Compound  Space group  Theory  Result
BiAsO4  I41/a  r²SCAN  r2SCAN-BTE κ<sub>l</sub> ∥ a at 300 K 2.91 W/(m·K); lattice thermal cond. κ<sub>latt</sub> ∥ b (T = 300 K, r2SCAN, Boltzmann eq.) 2.91 W/(m·K); κ<sub>L</sub>,c(300 K) from DFT (r2SCAN) + phonon BTE 2.01 W/(m·K); mean free path above which phonons carry half of the heat at 300 K (Boltzmann transport, r²SCAN) 5.5 nm; lattice contribution to the thermal conductivity at 300 K (directional average, single isotope per element, r2SCAN + BTE) 2.61 W/(m·K); relative weight of four-phonon processes in the scattering of heat-conducting phonons at 300 K (r2SCAN Boltzmann transport) 10.3 %
Ga2AlN3  Imm2  Boltzmann equation in r2SCAN  off-diagonal share of the lattice thermal conductivity at 300 K from r2SCAN Boltzmann transport 0.07 %; ratio of κ<sub>L</sub> in the most conductive direction to that in the least conductive at 300 K (Boltzmann transport, r²SCAN) 1.32; lattice thermal conductivity along the least conductive direction at 300 K (BTE, r2SCAN) 113.80 W/(m·K); mean ratio of phonon line width to phonon frequency at 300 K (DFT-BTE, r2SCAN) 0.33 %; κ<sub>l</sub>,avg (300 K, phonon BTE, r2SCAN) 126.75 W/(m·K); mean phonon thermal conductivity κ<sub>ph</sub> at 300 K and 20 nm grain size calculated with the r2SCAN functional 13.5 W/(m·K)